Computed values

Q: What does rev-vdW-DF2 give for the reaction CHCHCCHCC* → CCHCC* + C2H2* on Ir(100) (remark: this method missed its lab check)?
A: The activation barrier from the adsorbed reactant is 1.30 eV.

Q: What does optB88-vdW//rev-vdW-DF2 give for the cleavage reaction N2H4(a) → 2 NH2(a) on the CO-covered Rh(111) facet (9.9 CO per square nanometre) (supercell area of 1.01 nm²) (remark: the same calculation in rev-vdW-DF2 missed its lab check on clean surfaces' barriers)?
A: The activation barrier from the adsorbed reactant is 1.11 eV, the reverse activation barrier from the separately adsorbed products is 1.42 eV and the energy of the transition state less that on the clean surface, both relative to the gas is 0.38 eV.